First-principles data

r2SCAN run on GaAl3N2AsSb (Pmm2, #25) finished: mass per unit volume = 4.331 g/cm³, average nearest-neighbour interatomic distance = 2.128 Å, a = 3.163 Å, b-axis lattice constant = 8.290 Å, c-axis lattice parameter = 5.488 Å, average distance from Al to its 2 nearest neighbors = 1.843 Å
r2SCAN run on AgHg2InSe4 (I-42m) finished: mass per unit volume = 6.771 g/cm³, average nearest-neighbour interatomic distance = 2.633 Å, a = 6.165 Å, c-axis lattice parameter = 12.13 Å, Hg-site bond length averaged over the 4 nearest neighbours = 2.681 Å
r2SCAN run on PtCdMgO4 (Imma, #74) finished: mass per unit volume = 7.723 g/cm³, average nearest-neighbour interatomic distance = 2.048 Å, a = 6.100 Å, b-axis lattice constant = 6.312 Å, c-axis lattice parameter = 8.842 Å, average distance from Cd to its 4 nearest neighbors = 2.173 Å
r2SCAN run on Ga2Al2N3As (Cmm2) finished: mass per unit volume = 4.811 g/cm³, average nearest-neighbour interatomic distance = 2.012 Å, a = 6.674 Å, b-axis lattice constant = 6.785 Å, c-axis lattice parameter = 4.731 Å, As-site bond length averaged over the 4 nearest neighbours = 2.263 Å
r2SCAN run on Hg4BeS4Se (R3m, #160) finished: mass per unit volume = 6.979 g/cm³, average nearest-neighbour interatomic distance = 2.414 Å, a = 4.040 Å, c-axis lattice parameter = 51.44 Å, Hg-site bond length averaged over the 4 nearest neighbours = 2.566 Å
r2SCAN run on Cu2AgRh (Fm-3m, #225) finished: mass per unit volume = 10.43 g/cm³, average nearest-neighbour interatomic distance = 2.595 Å, a = 5.993 Å, Rh-site bond length averaged over the 12 nearest neighbours = 2.729 Å
r2SCAN run on ZrLuGe4 (Pm, #6) finished: mass per unit volume = 8.081 g/cm³, average nearest-neighbour interatomic distance = 2.690 Å, a = 3.864 Å, b-axis lattice constant = 3.791 Å, c-axis lattice parameter = 8.046 Å, β (conventional cell) = 103.9 degrees
HSE06 run on BaThRbCsS4 (P2/m, #10) finished: mass per unit volume = 4.492 g/cm³, average nearest-neighbour interatomic distance = 3.011 Å, a = 7.778 Å, b-axis lattice constant = 4.360 Å, c-axis lattice parameter = 8.180 Å, β (conventional cell) = 107.4 degrees
HSE06 run on Cs2MoOI5 (I4mm) (remark: not the ground state) finished: mass per unit volume = 4.212 g/cm³, average nearest-neighbour interatomic distance = 2.851 Å, a = 8.308 Å, c-axis lattice parameter = 11.56 Å, I-site bond distance averaged over the first neighbor shell = 2.825 Å
r2SCAN run on Cs6OPo2 (P-3m1, #164) finished: mass per unit volume = 5.061 g/cm³, average nearest-neighbour interatomic distance = 3.128 Å, a = 8.323 Å, c-axis lattice parameter = 6.735 Å, Cs-site bond distance averaged over the first neighbor shell = 2.877 Å
r2SCAN run on PbAl2HgCl4 (C2/m, #12) finished: mass per unit volume = 4.762 g/cm³, average nearest-neighbour interatomic distance = 2.432 Å, a = 11.96 Å, b-axis lattice constant = 3.215 Å, c-axis lattice parameter = 12.41 Å, β (conventional cell) = 118.0 degrees
PBEsol run on In2Ge2Ga2TeSe5 (Amm2, #38) finished: mass per unit volume = 6.220 g/cm³, average nearest-neighbour interatomic distance = 2.740 Å, a = 5.613 Å, b-axis lattice constant = 5.620 Å, c-axis lattice parameter = 17.55 Å, average distance from Te to its 5 nearest neighbors = 2.826 Å
PBEsol run on CsFrBr2Cl2 (P-1, #2) finished: mass per unit volume = 3.962 g/cm³, average nearest-neighbour interatomic distance = 2.886 Å, a = 6.782 Å, b-axis lattice constant = 6.782 Å, c-axis lattice parameter = 11.21 Å, average distance from Fr to its 5 nearest neighbors = 3.479 Å
r2SCAN run on Cu3In2ScO6 (C2/m) finished: mass per unit volume = 5.798 g/cm³, average nearest-neighbour interatomic distance = 1.910 Å, a = 5.684 Å, b-axis lattice constant = 9.847 Å, c-axis lattice parameter = 6.047 Å, β (conventional cell) = 108.2 degrees
r2SCAN run on AlCu2Zr (P6_3/mmc, #194) finished: mass per unit volume = 6.671 g/cm³, average nearest-neighbour interatomic distance = 2.571 Å, a = 4.198 Å, c-axis lattice parameter = 8.001 Å, Al-site bond length averaged over the 6 nearest neighbours = 2.525 Å
PBEsol run on Li5NI2 (Immm, #71) finished: mass per unit volume = 3.185 g/cm³, average nearest-neighbour interatomic distance = 2.155 Å, a = 4.035 Å, b-axis lattice constant = 6.393 Å, c-axis lattice parameter = 12.23 Å, I-site bond length averaged over the 6 nearest neighbours = 2.884 Å